Within binary-encounter-Bethe (BEB) theory on Hartree-Fock orbitals with an ωB97M-V threshold, gaseous MoCl4(NCMe)2 (name: bis(acetonitrile)tetrachloromolybdenum) (remark: not checked against measurements; its ionization threshold is unsure) is found to have a 10 eV total electron ionisation (EI) cross-section of 0.411 Å² and a 12 eV total electron ionisation (EI) cross-section of 1.65 Å².

Within rev-vdW-DF2, the elementary step Ti(CH₃)Cl₃* → TiCl₃* + CH₃* on the Si-terminated C54-TiSi₂(111) slab bearing 3.7 N(CH₃)₂ species per nm² (1.36 nm² cell) (remark: this method missed its lab check on clean surfaces' barriers; the barrier may be far too high, as the path may not begin at the reactant's lowest pose; any barrier to entering the layer is left out) is found to have an ETS − E(gas-phase reactant) of 0.24 eV.

RuO₄(ads) → RuO₃(ads) + O(ads) on Ru(0001) at a CO precoverage of 5.9 nm⁻² (1.02 nm² cell) was studied in harmonic transition-state theory on RPBE//rev-vdW-DF2 (remark: may be too fast, as any rise to the separated fragments isn't counted), where its log10(sr) at 300 °C, with sr the reactive sticking coefficient without blocking by the layer equals 0.0.

Within GGA-PBEsol, a single Ru adatom on a monolayer of Ru adopting the in-plane lattice of Pt(111) (remark: the added element's arrangement is assumed) is found to have a d_min(adatom–Ru) at the lowest-energy adsorption site of 2.34 Å, a had at the global-minimum site (zero at the clean surface's outermost atom) of 1.46 Å, a net atomic charge from Bader analysis at the most stable site of 0.02 e, a magnitude of the Hirshfeld atomic spin population N↑ − N↓ of the adatom at the minimum-energy site of 0.00 Bohr magnetons and a hcp-hollow energy minus fcc-hollow energy of -0.028 eV.

Within LAK on r2SCAN geometries, an H atom (neighbours Ga at 1.67 Å (which has 2 O), Zn at 1.84 Å (3 O); nearest O at 2.73 and 2.77 Å) at an O vacancy holding two H (charge 0; as two H on metals; the missing O was bonded to 1 In, 1 Ga and 2 Zn; nearest metals Ga at 1.6 Å, Zn at 1.9 Å, In at 2.5 Å, Zn at 2.7 Å and Zn at 3.4 Å) in amorphous mixed oxide of indium, gallium and zinc in the atomic proportions 4:2:3 (remark: such values missed their lab check, which had only other elements; a learned potential made the glass) is found to have a C_Q (e²qQ/h) of ²H of 0.050 MHz and an electric field gradient asymmetry parameter of 0.54.

Within PBE0-D3(BJ)/SMD//B3LYP-D4, the aqueous cleavage of the Si-N bond of Si(NHSiH3)2(NH2)-NHSiH3 (a cluster model of silicon nitride) by two HF (3 further explicit waters, etchant at 1 mol/L, its parts already together, associative path) (remark: this method missed its lab check; ωB97M-V's Si-N barriers are far below those from measured etch rates) is found to have a ΔG‡ at 25 °C (maximum rise in G from the reactants or any prior minimum) of 42.8 kJ/mol and a log10 of the Eyring rate constant per bond (s⁻¹) at 25 °C and 1 M preassociated etchant of 5.3.

A Ga atom (bonded to 5 O; to 4 O without the defect; 3.98 Å from the defect) at an O vacancy (charge 0; the missing O was bonded to 3 Ga; nearest metals Ga at 1.4 Å, Ga at 1.6 Å, Ga at 2.3 Å, In at 3.2 Å and In at 3.7 Å) in amorphous In-Ga oxide (In:Ga = 1:2) was studied in LAK on r2SCAN geometries (remark: such values missed their lab check; a learned potential made the glass; includes a lasting rearrangement of the glass; the sign means little, as η is near 1), where its ⁷¹Ga NMR quadrupolar coupling parameter C_Q equals 19.0 MHz.

Au substituting for Ti in rutile (titanium dioxide) (charge -3) was studied in r²SCAN (remark: such values missed their lab check, which had only other elements), where its initial-state ΔBE(Ti 2p) vs. defect-free crystal (single atom at r = 2.9 Å from defect center) equals -0.36 eV, its initial-state ΔBE(Ti 2p) vs. defect-free crystal (single atom at r = 3.0 Å from defect center) equals -0.35 eV and its initial-state Ti 2p core-level shift (CLS) in binding energy vs. pristine bulk, mean over 4 atoms 3.6 Å from the defect centre equals -0.42 eV.